{"compound": "Ir on Pt's site beside a vacancy of Se in free-standing monolayer 1T-PtSe2", "method": "DFT-HSE06", "equilibrium charge state at midgap [e]": 0.00, "maximum stable defect charge q_max [e]": 1, "lower limit of the stable charge-state range [e]": -1}
{"compound": "chlorine occupying one selenium site in a single layer of 2H-WSe2 in vacuum with both in-plane lattice constants expanded by 2%", "method": "rev-vdW-DF2", "equilibrium charge state at midgap [e]": 1}
{"compound": "Fe on Mo's site beside an adatom of H in free-standing monolayer 2H-MoS2", "method": "r2SCAN+rVV10", "equilibrium charge state at midgap [e]": 0.00}
{"compound": "Cr on N's site in free-standing monolayer h-BN", "method": "DFT-HSE06", "equilibrium charge state at midgap [e]": 0.00, "maximum stable defect charge q_max [e]": 1, "lower limit of the stable charge-state range [e]": -1}
{"compound": "Se-for-Mo substitution in a freestanding 2H-phase MoSe2 monolayer", "method": "DFT-HSE06", "equilibrium charge state at midgap [e]": 0.00, "maximum stable defect charge q_max [e]": 1, "lower limit of the stable charge-state range [e]": -1}
{"compound": "O on Te's site beside a vacancy of Te across the layer in free-standing monolayer 2H-MoTe2", "method": "r2SCAN+rVV10", "equilibrium charge state at midgap [e]": 0.00}
{"compound": "CH on S's site in free-standing monolayer 2H-WS2", "method": "DFT-HSE06", "equilibrium charge state at midgap [e]": -1, "maximum stable defect charge q_max [e]": 0.00, "lower limit of the stable charge-state range [e]": -1}
{"compound": "Hf-substitutional Mo in freestanding ML 1T-HfSe2", "method": "r2SCAN+rVV10", "equilibrium charge state at midgap [e]": -1}
{"compound": "F_P in free-standing monolayer phosphorene", "method": "r2SCAN+rVV10", "equilibrium charge state at midgap [e]": 0.00}
{"compound": "free-standing single layer of BiOCl with one Bi atom missing", "method": "rev-vdW-DF2", "remark": "a further charge may be stable", "equilibrium charge state at midgap [e]": -2}
{"compound": "N on S's site in free-standing monolayer WSSe (Janus 2H)", "method": "DFT-HSE06", "equilibrium charge state at midgap [e]": -1, "maximum stable defect charge q_max [e]": 0.00, "lower limit of the stable charge-state range [e]": -1}